DFT results

[r2SCAN on HSE06 geometries] alpha-Al2O3, nitrogen substitutional on oxygen paired with a zirconium substitutional on aluminum, charge +1, spin 1/2, about C1 symmetry, nucleus: Al with 5 O at 1.86 to 2.00 Å and 1 N at 1.91 Å, 1.91 Å from the atom with the most spin (remark: the isotropic part lacks core polarization): isotropic hyperfine parameter a for ²⁷Al = -22.2 MHz, b(²⁷Al) = (A∥ − A_iso)/2 = 0.95 MHz
[r2SCAN on HSE06 geometries] wurtzite AlN in P63mc, Li on Al's site next to Y on Al's site, charge -1, spin 1/2, about Cs symmetry, nucleus: Al with 4 N at 1.84 to 1.91 Å, 4.67 Å from the atom with the most spin, mean of 2 alike (remark: the isotropic part lacks core polarization): isotropic hyperfine parameter a for ²⁷Al = 1.64 MHz, b(²⁷Al) = (A∥ − A_iso)/2 = 1.16 MHz